Simulation summary

formula	symmetry	method	remark	energy of mixing from TlInSe2 and TlGaSe2 in the I4/mcm structure [meV/atom]
Tl2InGaSe4	I-42m, no. 121	LDA	doubtful: it includes the strain energy of another functional's geometry	1.234